Task: estimate the optB88-vdW result for CaMg₃N₆Nb₂ in P1.
Answer: volume 13 Å³/atom

Q: What does DFT-r2SCAN give for Co₂NiPt₃ in P1?
A: The volume is 13 Å³/atom.

Task: estimate the PET-OMat-S (machine-learned potential) result for Ga₄Mg₂Y in C2/c.
Answer: volume 20 Å³/atom

Task: estimate the DFT-HSE06 result for BaBeHP in P3m1.
Answer: volume 17 Å³/atom

Task: estimate the rVV10 result for Pt₂SSe₃ in Pm.
Answer: volume 21 Å³/atom

Task: estimate the PET-MAD-S 1.6 (machine-learned potential) result for Al₂Cu₂Rh in P4/m (remark: doubtful: it relaxed to a cell whose proportions differ from the given one's by over 8%).
Answer: volume 13 Å³/atom

Q: What does rSCAN give for BiCa₂Pb₂SSb in I4mm?
A: The volume is 32 Å³/atom.

Task: estimate the DFT-r2SCAN result for Mg₃Si₂Y₃Zn in P-62m.
Answer: volume 22 Å³/atom

Q: What does DFT-r2SCAN give for F₂NbO₈VZr₂ in Cm?
A: The volume is 14 Å³/atom.

Task: estimate the r²SCAN+D3(BJ) result for SiGeS2 in Cm.
Answer: volume 23 Å³/atom

Task: estimate the DFT-HSE06 result for Ba2MgAsSb in Cmc21.
Answer: volume 35 Å³/atom

Q: What does HSE06+D3 give for P₂S₃ in P2₁/c?
A: The volume is 24 Å³/atom.

Task: estimate the PET-OMat-S (machine-learned potential) result for HfLiN₃Zr in C2/m.
Answer: volume 12 Å³/atom

Q: What does DFT-r2SCAN give for GeHf₂SiV₂ in Cmcm?
A: The volume is 16 Å³/atom.

Q: What does PET-OMat-S (machine-learned potential) give for AlPtTa in F-43m?
A: The volume is 19 Å³/atom.

Q: What does PET-OMAD-S (machine-learned potential) give for AlGa₃Li₂Sc₄ in Amm2?
A: The volume is 19 Å³/atom.